DFT results

Ga3InP2As2 in Pmm2, no. 25, neutral P monovacancy (next to 2 Ga and 2 In), calculated in a cell of 32 atoms by r2SCAN meta-GGA => mean outward NN displacement Δr around the defect -0.151 Å, maximum host-atom displacement Δr_max 0.467 Å